Q: What does PET-OMat-S (machine-learned potential) give for HgNa₂O₂ (No. 139) (+2.4% shear strain between [100] and [001])?
A: The lowest ω_opt(Γ) (< 0 if imaginary) is 114.3 cm-1.

Task: estimate the DFT-PBEsol result for hcp Sc (No. 194) (at 1.5 GPa).
Answer: lowest ω_opt(Γ) (< 0 if imaginary) 138.1 cm-1